Simulation summary

## BiO₆SbW (Cm)
DFT-HSE06 results
remark: doubtful: it includes the strain energy of another functional's geometry
formation energy referenced to the C2/m phases of Bi₂WO₆ and Sb₂WO₆: 10.24 meV/atom